Calculations on La3AsPSe (#15) with optB88-vdW (remark: doubtful: it includes the strain energy of another functional's geometry) yield an energy of mixing from La3As2Se and La3P2Se in the Immm structure of 1.526 meV/atom.